Computed values

| Formula | Symmetry | Case | Functional | Remark | Largest eigenvalue of the κl tensor at 600 K (HSE06 + BTE) [W/m-K] | Isotopically pure mean κL at 600 K (HSE06, BTE) [W/m-K] | κph(600 K) along a from HSE06 Boltzmann transport calculations [W/m-K] | κph,b (600 K, HSE06 BTE) [W/m-K] | Lattice thermal cond. κ_latt ∥ c (T = 600 K, HSE06, Boltzmann eq.) [W/m-K] |
|---|---|---|---|---|---|---|---|---|---|
| LaCrO3 | R-3c | temperature: 600 | HSE06 hybrid DFT | without scattering by spins | 2.21 | 1.94 | 1.80 | 1.80 | 2.21 |